Computed values

When a defect pair of a H interstitial defect and a Cl dopant on a S site in 2H-tungsten disulphide (P63/mmc, #194) (2H polytype, at the measured lattice, charge -1, Cs symmetry) is calculated with GGA-PBEsol, the average H–W bond length over 2 bonds to the defect H is 1.827 Å.